Calculated properties

| crystal | space group | method | remark | average distance from the Eu site to its 6 nearest neighbors [Å] |
|---|---|---|---|---|
| Eu2HfZrP4 | P2/m | DFT (PBEsol) | not the ground state | 2.828 |